{"formula": "Ag3VS4", "sg": "No. 215", "xc": "r²SCAN+rVV10", "energy of formation [eV/atom]": -0.4}
{"formula": "Zr6AlTe2", "sg": "P-62m", "xc": "DFT-PBEsol", "density [g/cm³]": 7.15, "energy above competing phases [meV/atom]": 12, "states at Fermi level [per eV per atom]": 0.90}
{"formula": "CuGeAsS", "sg": "R3m", "xc": "DFT-HSE06", "energy of formation [eV/atom]": -0.3}
{"formula": "WCr2 (105) surface", "sg": "No. 139", "xc": "DFT-r2SCAN", "surface energy [J/m2]": 3.2}
{"formula": "Tl2HfSeS2", "sg": "No. 11", "case": "neutral Se vacancy defect, Se-rich chemical potentials", "xc": "r²SCAN+rVV10", "defect formation energy [eV]": 2.7}
{"formula": "ZnAs2", "sg": "P21/c", "xc": "r²SCAN+rVV10", "bulk modulus [GPa]": 63, "observed": "bulk modulus = 56 GPa"}
{"formula": "SiTe", "sg": "No. 62", "xc": "r²SCAN+D4", "barrier to sliding [meV/Å²]": 6.68, "barrier to sliding, at the harder gap if there are two [meV/Å²]": 6.68}
{"formula": "Hf2NiAsP", "sg": "No. 194", "xc": "DFT-r2SCAN", "density [g/cm³]": 10.67, "energy above competing phases [meV/atom]": 7, "cohesive energy [eV/atom]": 5.88, "states at Fermi level [per eV per atom]": 0.17}
{"formula": "SrLaNi8B2", "sg": "No. 191", "case": "interstitial S", "xc": "DFT-r2SCAN", "binding energy of one added S atom [eV]": 0.16, "volume that one added S atom takes up [Å³]": 21.2, "change of the cell's net moment with one S atom added [μB]": 0.00}
{"formula": "Pd7Ag2", "sg": "No. 162", "xc": "r²SCAN+rVV10", "energy of formation [eV/atom]": 0.0}
{"formula": "Li24PtNb7O32", "sg": "No. 160", "xc": "DFT-r2SCAN", "remark": "the magnetic order is undecided", "largest atomic moment [μB]": 0.31, "magnetisation [T]": 0.02, "lead of parallel spins over the best other order [meV per magnetic atom]": 0.0}
{"formula": "δ′-SrSiO3", "case": "interstitial C", "xc": "r²SCAN, against HSE06's band edges", "defect's donor level, below the conduction-band bottom [eV]": 3.01, "defect's acceptor level, above the valence-band top [eV]": 3.69, "defect's deepest level, from the nearer band edge [eV]": 3.01}
{"formula": "HfTaC2 (10-14) surface", "sg": "No. 166", "case": "sites: 2", "xc": "RPA, on RPBE's structures", "adsorption energy of CO in the RPA [eV]": -0.54}
{"formula": "Ti4Hg2N", "sg": "No. 227", "xc": "DFT-PBEsol", "shear modulus [GPa]": 53, "Young's modulus [GPa]": 142}
{"formula": "Rb3InSb2", "sg": "No. 72", "xc": "r²SCAN+rVV10", "bulk modulus [GPa]": 14}
{"formula": "Ag6GeO4(SO4)", "sg": "No. 141", "case": "Sc atom occupying a Ge lattice site", "xc": "r²SCAN, against HSE06's band edges", "defect's acceptor level, above the valence-band top [eV]": 0.26, "defect's deepest level, from the nearer band edge [eV]": 0.26, "peak of the defect's emission [eV]": 0.31, "defect's classical barrier to capture [eV]": 0.11}
{"formula": "La2Cu2Ga", "sg": "Immm", "case": "(010) surface", "xc": "DFT-r2SCAN", "surface energy [J/m2]": 0.9}
{"formula": "Rb2(SeH)I", "sg": "P21/m", "xc": "evGW0", "theoretical band gap [eV]": 5.9}
{"formula": "LiHfS2", "sg": "No. 160", "xc": "DFT-r2SCAN", "net moment [μB/atom]": 0.0}
{"formula": "Ti3GaC", "sg": "Cmcm", "case": "(150) surface", "xc": "DFT-PBEsol", "work function [eV]": 3.8}
{"formula": "Fe4Ti2O9", "sg": "No. 147", "xc": "DFT-HSE06", "theoretical band gap [eV]": 1.1}
{"formula": "ZrSe5", "sg": "No. 63", "xc": "r²SCAN+rVV10", "elongation of the equilibrium shape": 1.38, "flatness of the equilibrium shape": 3.08, "share of the equilibrium shape on its main form of face [%]": 54, "mean surface energy of the equilibrium shape [J/m²]": 0.29, "formation energy of a 5 nm particle [eV per atom]": -0.712, "sphericity of the equilibrium shape": 0.716}
{"formula": "Ag12Zn12In11IrSe36", "sg": "No. 1", "xc": "r²SCAN+rVV10", "largest atomic moment [μB]": 0.84, "magnetisation [T]": 0.00, "lead of parallel spins over the best other order [meV per magnetic atom]": -2}
{"formula": "Co4MnS8 (11-1) surface", "sg": "No. 12", "xc": "DFT-r2SCAN", "surface energy [J/m2]": 0.5}